First-principles data

Within SevenNet-l3i5 (machine-learned potential), HfNbV2N4 (space group P3m1, no. 156) (remark: doubtful: it relaxed to a cell whose proportions differ from the given one's by over 8%) is found to have a lowest optical phonon at the zone centre (negative if imaginary) of 65.73 cm⁻¹.
Within DFT-PBEsol, Li2SnGeSe3S (space group Cm, no. 8) (biaxially strained by -1.6% in the (100) plane) is found to have a static permittivity of 26.
Cu2SiO3 (space group Cmc21, no. 36) was studied in SevenNet-0 (machine-learned potential) (remark: doubtful), where its bulk modulus equals 56 GPa.
Within DD-r2SCANH, Ba2SnS4 (space group Ama2, no. 40) is found to have a calculated smallest direct gap of 4.339 eV.
low cristobalite (SiO2) (+1% uniaxial deformation along [001]) was studied in DFT-PBEsol, where its energy relative to the unstrained cell equals 0.193 meV/atom and its uniaxial stress, positive in tension equals 0.426 GPa.
KLi2AsBr6 (space group R-3, no. 148) was studied in r2SCAN0, where its calculated smallest direct gap equals 4.913 eV.
Within DFT-PBEsol, CrRu2Ga (space group Fm-3m, no. 225) (at the lattice parameters of CrMn2Ga) is found to have a lowest optical phonon at the zone centre (negative if imaginary) of 270.3 cm⁻¹.
ScVO3 (space group R3c, no. 161) was studied in DFT-HSE06, where its energy of formation equals -3.2 eV/atom.